BaLaCoTaO6 in Cm by r2SCAN+U → electron m* (∥ b) 1.7 m0, conduction-band effective mass at 3° from the normal to the (001) plane 5.3 m0, electron effective mass me* at 3° from a 11 m0
NaTl3Pu2Se6 in C2/m by r2SCAN+rVV10 → electron m* (∥ b) 6.6 m0, electron effective mass me* at 3° from a 20 m0
lanthanum titanium oxynitride in P1 by r²SCAN → electron effective mass m* along a direction tilted 15° from the reciprocal axis a* 0.65 m0, electron effective mass at 15° from the b axis 0.73 m0
RuAsP in Pmn21 by r²SCAN → electron effective mass along the c axis 0.48 m0, electron effective mass me* along the a direction 0.69 m0, electron m* (∥ b) 1.9 m0
CaHPO3·H2O in P21/c by r2SCAN+rVV10 → electron effective mass at 9° from the c axis 1.1 m0, electron m* (∥ b) 2.4 m0, electron effective mass m* along a direction tilted 9° from the reciprocal axis a* 3.3 m0
Pu(HF2)F2 in Cmcm by r²SCAN → electron effective mass me* along the a direction 30 m0
FrTlSb in C2/m by r2SCAN+rVV10 → electron effective mass at 2° from the c axis 0.22 m0, electron effective mass m* along a direction tilted 2° from the reciprocal axis a* 0.32 m0, electron m* (∥ b) 1.1 m0
LiGe2VO6 in P21/c by r2SCAN+U → electron m* (∥ b) 16 m0, electron effective mass at 2° from [10−1] 26 m0
Tl2GaPaF8 in I-4m2 by r²SCAN → electron effective mass in the ab plane 37 m0, electron effective mass along the c axis 47 m0
C12H14Cu3N16O6 in P-1 by r2SCAN+rVV10 → electron effective mass me* at 7° from a 3.3 m0, electron effective mass at 7° from [111] 12 m0
CsLiHgS2 in Cmme by r2SCAN+rVV10 → electron m* (∥ b) 0.47 m0, electron effective mass me* along the a direction 0.56 m0, electron effective mass along the c axis 0.61 m0
KAgSc2Br8 in P2/m by r2SCAN+rVV10 → electron m* (∥ b) 0.78 m0
Ba2HoUO6 in I4/m by r2SCAN+U → electron effective mass in the ab plane 3.8 m0, electron effective mass along the c axis 2.9 m0
Cu2Mn3Ti(PO4)6 in P1 by r2SCAN+U → electron m* (∥ b) 1.8 m0, electron effective mass at 12° from [10−1] 22 m0
Y2Ag3ScTe6 in C2/m by r2SCAN+rVV10 → electron effective mass at 30° from [101] 0.66 m0, electron m* (∥ b) 0.80 m0, electron effective mass at 13° from [10−1] 0.81 m0
Sr2RhO3 in Immm by r²SCAN → electron m* (∥ b) 0.59 m0, electron effective mass me* along the a direction 2.3 m0
K4GaBr7 in C2 by r2SCAN+rVV10 → electron effective mass me* at 3° from a 0.84 m0, conduction-band effective mass at 3° from the normal to the (001) plane 1.5 m0, electron m* (∥ b) 1.8 m0
TlSb3F18 in P-3 by r2SCAN+rVV10 → electron effective mass in the ab plane 1.1 m0, electron effective mass along the c axis 1.4 m0
Rb4SrCl6 in R-3c by r2SCAN+rVV10 → electron effective mass in the ab plane 0.45 m0, electron effective mass along the c axis 0.43 m0
SrAgSBr in R-3m by r2SCAN+rVV10 → electron effective mass in the ab plane 0.37 m0, electron effective mass along the c axis 0.66 m0
NaPb2LaS4 in I4/mmm by r2SCAN+rVV10 → electron effective mass in the ab plane 0.15 m0, electron effective mass along the c axis 0.89 m0
Ag5ZnF8 in I-4 by r²SCAN → electron effective mass in the ab plane 8.0 m0, electron effective mass along the c axis 13 m0
AgAmBr6 in C2/m by r2SCAN+rVV10 → electron effective mass along [101] 5.4 m0, electron effective mass at 3° from [10−1] 8.7 m0
Ca2TeI2 in P-3m1 by r2SCAN+rVV10 → electron effective mass in the ab plane 0.46 m0, electron effective mass along the c axis 0.91 m0